Calculated properties

With HSE06, we obtain for a regular As-As bond with added H near the interface of Al2O3 on As-terminated GaAs(001) (1.0 Å into the GaAs from interface 1, the upper As-terminated (001) face of GaAs against Al2O3) (remark: one site in one model; a metastable level; this method missed its lab check) an E_t − E_v (0/-1), GaAs of 0.18 eV.